{"formula": "Ca2Au4InAl3", "sg": "P-4m2, No. 115", "xc": "DFT-r2SCAN", "⟨V_Bader⟩(Ca) [Å³]": 14.6, "⟨V_Bader⟩(Au) [Å³]": 32.4, "⟨V_Bader⟩(In) [Å³]": 21.2, "⟨V_Bader⟩(Al) [Å³]": 10.1}
{"formula": "Sc5TaN6", "sg": "C2/m, No. 12", "xc": "DFT-r2SCAN", "⟨V_Bader⟩(Sc) [Å³]": 8.7, "⟨V_Bader⟩(Ta) [Å³]": 10.6, "⟨V_Bader⟩(N) [Å³]": 13.2}
{"formula": "TiTaMn", "sg": "Imma, No. 74", "xc": "DFT-r2SCAN", "⟨V_Bader⟩(Ti) [Å³]": 11.8, "⟨V_Bader⟩(Ta) [Å³]": 19.8, "⟨V_Bader⟩(Mn) [Å³]": 16.5}
{"formula": "Bi5S7", "sg": "C2/m, No. 12", "xc": "r2SCAN+rVV10", "⟨V_Bader⟩(Bi) [Å³]": 23.0, "⟨V_Bader⟩(S) [Å³]": 27.6}
{"formula": "MgV2O2(BO3)", "sg": "Pbam, No. 55", "xc": "r2SCAN+U", "⟨V_Bader⟩(Mg) [Å³]": 4.6, "⟨V_Bader⟩(V) [Å³]": 8.7, "⟨V_Bader⟩(B) [Å³]": 1.5, "⟨V_Bader⟩(O) [Å³]": 12.7}
{"formula": "YCuSc4S8", "sg": "R3m", "xc": "DFT-r2SCAN", "⟨V_Bader⟩(Y) [Å³]": 14.0, "⟨V_Bader⟩(Cu) [Å³]": 15.4, "⟨V_Bader⟩(Sc) [Å³]": 10.6, "⟨V_Bader⟩(S) [Å³]": 29.2}
{"formula": "Zn6Ga", "sg": "R-3, No. 148", "xc": "DFT-r2SCAN", "⟨V_Bader⟩(Zn) [Å³]": 15.4, "⟨V_Bader⟩(Ga) [Å³]": 18.0}
{"formula": "Sr2PdCu3As4", "sg": "P-4m2, No. 115", "xc": "DFT-r2SCAN", "⟨V_Bader⟩(Sr) [Å³]": 17.9, "⟨V_Bader⟩(Pd) [Å³]": 19.7, "⟨V_Bader⟩(Cu) [Å³]": 14.4, "⟨V_Bader⟩(As) [Å³]": 22.6}
{"formula": "GdBi3V4O16", "sg": "C222, No. 21", "xc": "DFT-r2SCAN", "⟨V_Bader⟩(Gd) [Å³]": 14.1, "⟨V_Bader⟩(Bi) [Å³]": 16.1, "⟨V_Bader⟩(V) [Å³]": 7.5, "⟨V_Bader⟩(O) [Å³]": 15.5}
{"formula": "Ba3Nb4O12", "sg": "Im-3m, No. 229", "xc": "DFT-r2SCAN", "⟨V_Bader⟩(Ba) [Å³]": 20.6, "⟨V_Bader⟩(Nb) [Å³]": 9.6, "⟨V_Bader⟩(O) [Å³]": 13.5}
{"formula": "RhPtAgSn", "sg": "F-43m, No. 216", "xc": "DFT-r2SCAN", "⟨V_Bader⟩(Rh) [Å³]": 16.7, "⟨V_Bader⟩(Pt) [Å³]": 19.0, "⟨V_Bader⟩(Ag) [Å³]": 14.7, "⟨V_Bader⟩(Sn) [Å³]": 15.2}
{"formula": "Zr3Ni4Bi2Sb2", "sg": "I-42m, No. 121", "xc": "DFT-r2SCAN", "⟨V_Bader⟩(Zr) [Å³]": 15.0, "⟨V_Bader⟩(Ni) [Å³]": 16.7, "⟨V_Bader⟩(Bi) [Å³]": 28.6, "⟨V_Bader⟩(Sb) [Å³]": 29.5}
{"formula": "Sr4CaAu2O8", "sg": "I4/mmm, No. 139", "xc": "DFT-r2SCAN", "⟨V_Bader⟩(Sr) [Å³]": 15.8, "⟨V_Bader⟩(Ca) [Å³]": 12.4, "⟨V_Bader⟩(Au) [Å³]": 16.7, "⟨V_Bader⟩(O) [Å³]": 13.8}
{"formula": "Rb2BaSrBr6", "sg": "P21/c", "xc": "r2SCAN+rVV10", "⟨V_Bader⟩(Rb) [Å³]": 30.0, "⟨V_Bader⟩(Ba) [Å³]": 28.1, "⟨V_Bader⟩(Sr) [Å³]": 19.3, "⟨V_Bader⟩(Br) [Å³]": 46.9}
{"formula": "NbMoPd4", "sg": "Pmmm, No. 47", "xc": "DFT-r2SCAN", "⟨V_Bader⟩(Nb) [Å³]": 13.3, "⟨V_Bader⟩(Mo) [Å³]": 13.9, "⟨V_Bader⟩(Pd) [Å³]": 15.9}
{"formula": "CsK2BiI6", "sg": "R3", "xc": "r2SCAN+rVV10", "⟨V_Bader⟩(Cs) [Å³]": 41.2, "⟨V_Bader⟩(K) [Å³]": 23.1, "⟨V_Bader⟩(Bi) [Å³]": 24.9, "⟨V_Bader⟩(I) [Å³]": 58.0}
{"formula": "CsBaInF6", "sg": "Imma, No. 74", "xc": "DFT-r2SCAN", "⟨V_Bader⟩(Cs) [Å³]": 38.5, "⟨V_Bader⟩(Ba) [Å³]": 24.8, "⟨V_Bader⟩(In) [Å³]": 11.4, "⟨V_Bader⟩(F) [Å³]": 17.5}
{"formula": "MoCr2Si6", "sg": "C222, No. 21", "xc": "DFT-r2SCAN", "⟨V_Bader⟩(Mo) [Å³]": 13.9, "⟨V_Bader⟩(Cr) [Å³]": 10.1, "⟨V_Bader⟩(Si) [Å³]": 12.6}
{"formula": "C10H12N6O2", "sg": "P21/c, No. 14", "xc": "r2SCAN+rVV10", "⟨V_Bader⟩(C) [Å³]": 9.2, "⟨V_Bader⟩(H) [Å³]": 4.4, "⟨V_Bader⟩(O) [Å³]": 20.3, "⟨V_Bader⟩(N) [Å³]": 13.3}
{"formula": "SrMg4Pt2", "sg": "P42/mnm, No. 136", "xc": "DFT-r2SCAN", "⟨V_Bader⟩(Sr) [Å³]": 19.6, "⟨V_Bader⟩(Mg) [Å³]": 7.9, "⟨V_Bader⟩(Pt) [Å³]": 49.1}
{"formula": "Cr4SbSe8", "sg": "R-3m, No. 166", "xc": "DFT-r2SCAN", "⟨V_Bader⟩(Cr) [Å³]": 10.6, "⟨V_Bader⟩(Sb) [Å³]": 21.5, "⟨V_Bader⟩(Se) [Å³]": 29.7}
{"formula": "ordered V5Ge1.5Si1.5", "sg": "Fmm2, No. 42", "xc": "DFT-r2SCAN", "⟨V_Bader⟩(V) [Å³]": 10.9, "⟨V_Bader⟩(Ge) [Å³]": 17.2, "⟨V_Bader⟩(Si) [Å³]": 17.7}
{"formula": "Hf2TaCo", "sg": "P4/mmm, No. 123", "xc": "DFT-r2SCAN", "⟨V_Bader⟩(Hf) [Å³]": 15.3, "⟨V_Bader⟩(Ta) [Å³]": 23.4, "⟨V_Bader⟩(Co) [Å³]": 17.9}
{"formula": "LaPt5Ga2", "sg": "Immm, No. 71", "xc": "DFT-r2SCAN", "⟨V_Bader⟩(La) [Å³]": 20.4, "⟨V_Bader⟩(Pt) [Å³]": 19.7, "⟨V_Bader⟩(Ga) [Å³]": 11.3}
{"formula": "Rh2ZnGa", "sg": "P4/mmm", "xc": "DFT-r2SCAN", "⟨V_Bader⟩(Rh) [Å³]": 16.2, "⟨V_Bader⟩(Zn) [Å³]": 10.6, "⟨V_Bader⟩(Ga) [Å³]": 10.5}
{"formula": "Ta4InC3", "sg": "P63/mmc, No. 194", "xc": "DFT-r2SCAN", "⟨V_Bader⟩(Ta) [Å³]": 12.7, "⟨V_Bader⟩(In) [Å³]": 21.9, "⟨V_Bader⟩(C) [Å³]": 11.3}
{"formula": "MgRh6In5", "sg": "Cmmm, No. 65", "xc": "DFT-r2SCAN", "⟨V_Bader⟩(Mg) [Å³]": 5.3, "⟨V_Bader⟩(Rh) [Å³]": 19.0, "⟨V_Bader⟩(In) [Å³]": 15.0}
{"formula": "MnPuF6·3H2O", "sg": "Cc, No. 9", "xc": "r2SCAN+U", "⟨V_Bader⟩(Mn) [Å³]": 10.0, "⟨V_Bader⟩(Pu) [Å³]": 14.4, "⟨V_Bader⟩(O) [Å³]": 16.7, "⟨V_Bader⟩(H) [Å³]": 1.8, "⟨V_Bader⟩(F) [Å³]": 13.9}
{"formula": "Sr10Cu5W4MoO30", "sg": "I4/m, No. 87", "xc": "r2SCAN+U", "⟨V_Bader⟩(Sr) [Å³]": 15.8, "⟨V_Bader⟩(Cu) [Å³]": 8.8, "⟨V_Bader⟩(W) [Å³]": 8.3, "⟨V_Bader⟩(Mo) [Å³]": 8.2, "⟨V_Bader⟩(O) [Å³]": 12.6}
{"formula": "La2FeSi3", "sg": "Fmmm", "xc": "DFT-r2SCAN", "⟨V_Bader⟩(La) [Å³]": 22.4, "⟨V_Bader⟩(Fe) [Å³]": 18.1, "⟨V_Bader⟩(Si) [Å³]": 22.6}
{"formula": "Sr3AuIn3", "sg": "C2/m", "xc": "DFT-r2SCAN", "⟨V_Bader⟩(Sr) [Å³]": 22.5, "⟨V_Bader⟩(Au) [Å³]": 33.6, "⟨V_Bader⟩(In) [Å³]": 40.6}
{"formula": "Na5V3Cl12", "sg": "P-62m, No. 189", "xc": "r2SCAN+U", "⟨V_Bader⟩(Na) [Å³]": 9.6, "⟨V_Bader⟩(V) [Å³]": 10.7, "⟨V_Bader⟩(Cl) [Å³]": 29.4}